Eu2Rh3Ag7 (space group P2/m) by PBE+U => magnetic moment 1.16 μB/atom
La$_{2}$RuAlO$_{6}$ (lanthanum ruthenium aluminum oxide) (space group #87), under uniaxial strain of +2.4% in the [001] direction by r²SCAN => magnetic moment 0.10 μB/atom
B1 CrN by GGA-PBEsol (remark: not the ground state) => magnetic moment 0.92 μB/atom
MnPd$_{3}$O$_{4}$ (manganese palladium oxide) (space group #223) by r²SCAN => magnetic moment 0.00 μB/atom
intermetallic RuCoSnAl (space group #99), -1% equibiaxial strain in (001) by GGA-PBE => magnetic moment 0.09 μB/atom
Pb$_{2}$FeNbO$_{6}$ (lead iron niobium oxide) (space group #123), lattice parameters set to Ba$_{2}$FeNbO$_{6}$ values by LDA => magnetic moment 0.36 μB/atom
Ba$_{2}$RuMnO$_{6}$ (barium ruthenium manganese oxide) (space group #12) by PBE+U => magnetic moment 0.17 μB/atom
MgMn$_{5}$S$_{3}$Se$_{3}$ (space group #156), lattice parameters set to MgCd$_{5}$S$_{3}$Se$_{3}$ values by revPBE => magnetic moment 2.08 μB/atom
Ca$_{2}$ZrRuO$_{6}$ (calcium zirconium ruthenium oxide) (space group #123) by GGA-PBEsol (remark: not the ground state; doubtful) => magnetic moment 0.05 μB/atom
intermetallic CeNi$_{5}$ (space group #191), P = 12 GPa, initial space group P6/mmm by GGA-PBEsol (remark: doubtful) => magnetic moment 0.12 μB/atom
VFeBr$_{6}$ (vanadium iron bromide), ultrathin sheet by GGA-PBEsol (remark: not the ground state) => magnetic moment 0.76 μB/atom
NaLiFeO$_{2}$ (sodium lithium iron oxide) (space group #36) by r²SCAN => magnetic moment 0.80 μB/atom
MnSiN2 (space group Pna21), spins ferromagnetic by GGA-PBEsol => magnetic moment 1.25 μB/atom
intermetallic MnPtNi$_{6}$ (space group #123) by GGA-PBE => magnetic moment 0.91 μB/atom
Nb3Co3Ge2Si (space group P-62m), -3% biaxial strain in the (10-10) plane, other dimensions held by GGA-PBE => magnetic moment 0.15 μB/atom
VWS₄ (space group P6̄m2, hexagonal) by PBE+D3(BJ) => magnetic moment 0.12 μB/atom
intermetallic NiCu$_{3}$ (space group #221), lattice parameters set to PtCu$_{3}$ values by GGA-PBE => magnetic moment 0.00 μB/atom
intermetallic Fe$_{2}$CoPt (space group #38) by LDA => magnetic moment 1.78 μB/atom
CrFP (space group #187), lattice parameters set to WPF values by r²SCAN+rVV10 => magnetic moment 0.80 μB/atom
intermetallic CoAl (space group #166) by WC => magnetic moment 0.35 μB/atom
Li2BiCoO4 (space group Cm) by r²SCAN => magnetic moment 0.00 μB/atom
intermetallic MnFe$_{3}$Ni$_{4}$ (space group #139), uniaxial strain ∥ [001]: +1.5%, transverse dimensions constant by GGA-PBE => magnetic moment 1.69 μB/atom
Cs$_{6}$Mn$_{2}$O$_{7}$ (cesium manganese oxide) (space group #14) by r²SCAN => magnetic moment 0.00 μB/atom
HfCo$_{3}$P$_{2}$ (hafnium cobalt phosphide) (space group #191) by GGA-PBEsol => magnetic moment 0.09 μB/atom